Calculated properties

According to GGA-PBEsol, PdNiNb [No. 59] (SL with (m, n) = (2, 2)) has a formation energy from the elements of -0.33 eV atom⁻¹.